Crystal & Symmetry & System & Method & Remark & Electron capture barrier E$_{b}$ (classical, CCD, initial charge state q = +1) [eV] \\
\hline
α-Al2O3 & R-3c & interstitial Fe, net spin 3 μB at charge +1 and 2 μB at charge 0 & r2SCAN & from an extrapolated curve; such barriers missed their lab check, and real ones can be far lower & 0.02 \\